DFT results

| Crystal | Method | Remark | Result |
|---|---|---|---|
| Ga substituting for one Si atom at a depth of 0.6 Å in Co/Si-terminated CoSi(100) | r²SCAN+rVV10 on rescaled rev-vdW-DF2 geometries | the same calculation in rev-vdW-DF2 missed its lab check on pure metals; the slab may have a lower magnetic state | segregation energy E_seg with respect to the same type of site at a depth of 4.4 Å (negative if this site is favoured) -0.23 eV |
| Sn in place of one Rh atom 1.2 Å below the Rh(110) surface | BEEF-vdW on rescaled rev-vdW-DF2 geometries | the same calculation in rev-vdW-DF2 missed its lab check on pure metals; reference state: run without spin, though it may be magnetic | segregation energy E_seg with respect to the same type of site at a depth of 5.2 Å (negative if this site is favoured) -0.57 eV |